Calculated properties

formula & symmetry & system & theory & result \\
\hline
BaRhPt2Ga4 & R-3m & Cu substituting for Rh, 1 in 4 & r2SCAN+SOC & substitution energy 1.06 eV \\
SrCa3Se4 & Imma, #74 & - & PET-OMat-S (machine-learned potential) & bulk modulus 46 GPa \\
NbTi5O12 & C2/m, #12 & neutral O vacancy (V_O) (site 4 of 5), supercell size: 36 atoms, reference: pure elements & r2SCAN & defect formation energy 5.54 eV \\
PtNi3Al6 & P3m1, #156 & (11-20)-oriented surface, film 8.1 angstroms in thickness & SG4 & density of states within about 0.2 eV of the Fermi level 0.408 states/eV per atom \\